First-principles data

Crystal; Symmetry; System; Method; net magnetic moment μ [μB/atom]
MnNi2S6; C2/m; sheet, 2 layers; MS1; 0.33
Fe₂IrRh₆ (001) surface; No. 12; 12.9 Å film; r2SCAN+rVV10; 0.95
FePd₂Cu (110) surface; No. 123; 7.7 Å film; DFT (PBEsol); 0.91
Cs2RhF4Cl2; I4/mmm; -; r2SCAN meta-GGA; 0.11
double perovskite Sr₂CoMoO₆; No. 87; -; DFT (PBEsol); 0.30
Ni8Sb; I4/mmm; -; MVS; 0.46
VF₃; No. 62; -; r2SCAN+rVV10; 0.50
FePt₅Zn₄; No. 123; -; optB88-vdW; 0.35